First-principles data

Within DFT-PBEsol, NaIH6 (R-3m) (remark: doubtful) is found to have a wavenumber of the lowest-lying optical phonon at the Brillouin zone centre (negative if imaginary) of -59.18 cm-1.
Within DFT-PBEsol, ordered Sr0.25Ca0.75Ge (Cm) (under uniaxial strain of -1% in the [100] direction) is found to have a wavenumber of the lowest-lying optical phonon at the Brillouin zone centre (negative if imaginary) of 89.27 cm-1.
TaWB (Cmcm) was studied in hybrid DFT (HSE06), where its wavenumber of the lowest-lying optical phonon at the Brillouin zone centre (negative if imaginary) equals 131.5 cm-1.
Within DFT (r2SCAN), TlSe-type In0.5Ga0.5Te (I4/mcm) ((110) biaxial strain, ε = +1%) (remark: doubtful) is found to have a wavenumber of the lowest-lying optical phonon at the Brillouin zone centre (negative if imaginary) of -40.05 cm-1.
Within DFT (r2SCAN), Ba3O2Te (P-3m1) (remark: doubtful: two programs disagree under PBEsol) is found to have a wavenumber of the lowest-lying optical phonon at the Brillouin zone centre (negative if imaginary) of 33.06 cm-1.
Within MACE-MPA-0 (machine-learned potential), IrRhAl4 (C2/m) is found to have a wavenumber of the lowest-lying optical phonon at the Brillouin zone centre (negative if imaginary) of 65.92 cm-1.
ZnCd2C3N6 (C2/m) ((010) biaxial strain, ε = +2%) was studied in r²SCAN+D3(BJ)-ATM, where its wavenumber of the lowest-lying optical phonon at the Brillouin zone centre (negative if imaginary) equals 83.56 cm-1, its ⟨ε∞⟩ equals 4.269 and its orientationally averaged refractive index in the long-wavelength limit equals 2.066.
LaGa2Sb (P4/mmm) was studied in MACE-MPA-0 (machine-learned potential), where its wavenumber of the lowest-lying optical phonon at the Brillouin zone centre (negative if imaginary) equals -28.05 cm-1.
Within DFT (r2SCAN), In3AlP4 (I-42m) (-0.8% biaxial strain in the (100) plane) is found to have a wavenumber of the lowest-lying optical phonon at the Brillouin zone centre (negative if imaginary) of 77.19 cm-1, a ⟨ε∞⟩ of 8.893 and an orientationally averaged refractive index in the long-wavelength limit of 2.982.
Within DFT-PBEsol, Zr4CuGaC2 (P-6m2) is found to have a wavenumber of the lowest-lying optical phonon at the Brillouin zone centre (negative if imaginary) of 48.92 cm-1.
Within PET-OMAD-S (machine-learned potential), SnGeSSe (R3m) is found to have a wavenumber of the lowest-lying optical phonon at the Brillouin zone centre (negative if imaginary) of 67.65 cm-1.
dititanium nitride (Ti2N) (P6_3/mmc) was studied in DFT-PBEsol, where its wavenumber of the lowest-lying optical phonon at the Brillouin zone centre (negative if imaginary) equals -34.25 cm-1.
Within MACE-MPA-0 (machine-learned potential), Mo7Ge (Pm-3) is found to have a wavenumber of the lowest-lying optical phonon at the Brillouin zone centre (negative if imaginary) of 90.65 cm-1.
Within r²SCAN+rVV10, CoC2N2S2 (C2/m) (at 2 GPa) is found to have a wavenumber of the lowest-lying optical phonon at the Brillouin zone centre (negative if imaginary) of 154.5 cm-1.
HfMoInN (P-3m1) was studied in DFT-PBEsol, where its wavenumber of the lowest-lying optical phonon at the Brillouin zone centre (negative if imaginary) equals 58.79 cm-1.
Within DFT (r2SCAN), AuInS2 (P-4m2) is found to have a wavenumber of the lowest-lying optical phonon at the Brillouin zone centre (negative if imaginary) of -42.56 cm-1.